{"formula": "reaction CHCCHC* → 2 CHC* on Ni/Si-terminated NiSi(010) (axes b < a < c)", "xc": "optB88-vdW//rev-vdW-DF2", "remark": "the same calculation in rev-vdW-DF2 missed its lab check; the surface itself rearranges", "energy barrier for the surface reaction from the adsorbed initial state [eV]": 1.28}
{"formula": "diamond cubic Si", "sg": "Fd-3m", "case": "Bi on Si's site next to Te on Si's site, net spin 1 μB at charge +2 and 0 μB at charge +1", "xc": "DFT (r2SCAN)", "remark": "one charge is never the lowest (negative U); it has rearranged away from the named sites; the pair isn't bound at some charges; one charge would lose its carrier to a band; this method missed its lab check", "(+1/+2) thermodynamic transition level above the valence band edge [eV]": -0.11, "(+1/+2) thermodynamic transition level below the conduction band edge [eV]": 0.88}
{"formula": "BiSbTe₃", "sg": "P2/m, no. 10", "case": "point defect B_{Bi}, ordered alloy", "xc": "DD-RSH-CAM", "B–Te nearest-neighbour bond length for charge 0 [Å]": 2.18, "off-centre displacement of the B atom at charge 0 [Å]": 1.24}
{"formula": "Fe atom inserted into amorphous Al₂O₃", "case": "q = +1, E_F = E_g/2 above the VBM, average of the lowest-energy sites of all cells", "xc": "DD-PBE0 on r²SCAN geometries", "remark": "not checked against measurements; a learned potential made the glass", "E_sol vs. isolated Fe atom [eV]": -2.26}
{"formula": "free-standing (1̄11) slab of monoclinic (P21/c) ZrO₂ with 6 cation layers", "case": "Zr-site Ba doping in the outermost metal layer, 1 Ba and 1 vacant O site per 44 Å² of film, uncapped", "xc": "r²SCAN+rVV10", "remark": "this method missed its lab check", "E_seg of Ba referenced to the middle of the film, negative = favorable [eV per Ba]": -2.892}
{"formula": "layered hexagonal (held flat) AlN with Hf on 6.25% of the cation sites and compensating vacancies on 2.08% of the cation sites", "case": "clamped to the wurtzite phase's (0001) plane at +1% biaxial strain, one quasi-random Al44Hf3N48 cell", "xc": "DFT (r2SCAN)", "remark": "not checked against measurements", "relative energy with respect to the wurtzite film [meV per formula unit]": 292.8}
{"formula": "Ga₇AlAs₈", "sg": "F4̄3m, no. 216", "case": "point defect Pd_{Al}, ordered alloy", "xc": "hybrid DFT (HSE06)", "remark": "a lower state may be missing", "q_min (lowest stable charge state) [e]": -2}
{"formula": "hexagonal La₂O₃", "sg": "P3̄m1, no. 164", "case": "point defect Ge_{La}, charge -3, atom: Ge with 2 O at 2.00 to 2.09 Å and 2 La at 3.15 to 3.24 Å, part of the defect", "xc": "HSE06 ΔSCF on r²SCAN geometries", "remark": "such values missed their lab check", "Ge 2p BE shift referenced to the germanium-on-lanthanum defect with charge +1 [eV]": -3.01}
{"formula": "amine-functionalized monoclinic HfO₂(001) bearing 3.8 bridging NH₂ and 3.8 bridging OH groups per square nanometer", "case": "C atom (bonded to H and 2 C; one of 5 alike) of intact adsorbed aniline, coverage 0.95 × 10¹⁴ cm⁻²", "xc": "HSE06 ΔSCF on r²SCAN+rVV10 geometries", "remark": "not checked against measurements; the surface is metastable, as it has a lower form", "C 1s core-level shift (CLS) vs. C bonded to H and 2 C in gas-phase aniline, averaged over 5 such atoms [eV]": -0.45}
{"formula": "Ag", "sg": "Fm3̄m, no. 225", "case": "shear plane (111), shear direction [11̄0], remaining stresses zero", "xc": "DFT (r2SCAN)", "strain perpendicular to the slip plane at a shear strain of 1.4% [%]": 0.0, "strain perpendicular to the slip plane at a shear strain of 3.5% [%]": 0.1, "strain perpendicular to the slip plane at a shear strain of 7% [%]": 0.3, "strain perpendicular to the slip plane at a shear strain of 10.5% [%]": 0.5, "strain perpendicular to the slip plane at a shear strain of 12.2% [%]": 0.6, "strain perpendicular to the slip plane at a shear strain of 14% [%]": 0.7}
{"formula": "monoclinic ZrO₂", "case": "(Cl_{O}–Y_{Zr}) defect complex, charge +1, spin 1/2, on the O site with 3 Zr at a mean 2.09 Å, about C1 symmetry, nucleus: Zr with 6 O at 2.04 to 2.23 Å and 1 Cl at 2.57 Å, 4.92 Å from the atom with the most spin", "xc": "hybrid DFT (HSE06)", "remark": "this charge is never the stable one; the isotropic part is numerically unsure by about 3 MHz; the isotropic part lacks core polarization", "⁹¹Zr hyperfine interaction tensor eigenvalue closest to zero [MHz]": -6.16, "⁹¹Zr principal hyperfine coupling constant of intermediate magnitude [MHz]": -6.55, "A(⁹¹Zr) principal value (largest in magnitude) [MHz]": -16.7}
{"formula": "amorphous InGaZnO_x (In/Ga/Zn molar ratio 1/3/6)", "case": "Ga atom (bonded to 4 O; 3.54 Å from the defect) at an O vacancy with one H 3.7 Å away (charge -1; as H on metal; the missing O was bonded to 1 Ga and 3 Zn; the metals nearest to the vacant site are Ga at 1.3 Å, Ga at 1.7 Å, Zn at 2.3 Å, Zn at 3.3 Å and Zn at 3.4 Å)", "xc": "LAK on r²SCAN geometries", "remark": "such values missed their lab check; a learned potential made the glass; metals trap two of the electrons, and in HSE06 such forms are almost never as stable as charge +1; the sign means little, as η is near 1", "quadrupole interaction constant C_Q of the ⁷¹Ga nucleus [MHz]": -13.6}
{"formula": "the reaction Pt(acac)2(g) + 23 H2O2(g) → Pt(s) + 10 CO2(g) + 30 H2O(g)", "case": "acac: acetylacetonate", "xc": "ωB97M(2) with measured sublimation enthalpies", "remark": "the same calculation in ωB97M-V missed its lab check", "ΔH(298 K) of reaction [eV]": -77.28}
{"formula": "organosilicate glass (SiCOH) with CH2 as a quarter of its bridges (modelled as Si32C16O48H32)", "case": "reaction Si-O + H2S → Si-SH + H-O of one molecule with one Si-O bond, at one 1.63 Å bond picked for a low transition state, with the attacked Si bonded to 3 O and 1 C, and the leaving O to 2 Si at an angle of 138° to the bond", "xc": "rev-vdW-DF2 on r²SCAN+rVV10 geometries", "remark": "barely checked against measurements; the glass is a bond-switching model; probably about 0.2 eV too low, to judge by coupled cluster on molecules", "saddle-point energy (isolated molecule + pristine glass taken as zero) [eV]": 1.44, "reaction barrier measured from the molecule's most stable state beside the bond [eV]": 1.89}
{"formula": "h-BN-like ZnO with 4.17% Y and 2.08% compensating vacancies on the cation sublattice, constrained to be planar", "case": "zero pressure, one Zn₄₅Y₂O₄₈ SQS", "xc": "r²SCAN+rVV10", "average Bader charge per Zn atom [e]": 1.31, "average Bader charge per Y atom [e]": 2.18, "average Bader charge per O atom [e]": -1.32}
{"formula": "(111) face of bare nickel", "case": "ordered monolayer of the amine C18H39N (R-NH2 → RNH2*, R = octadecyl)", "xc": "optB88-vdW on rev-vdW-DF2 geometries", "remark": "not checked against measurements; a small difference, which magnifies errors", "ΔE per added molecule (3.85 → 4.81 molecules/nm², ΔE < 0 favorable) [eV]": -3.0, "ΔE per added molecule (4.81 → 5.50 molecules/nm², ΔE < 0 favorable) [eV]": -2.6}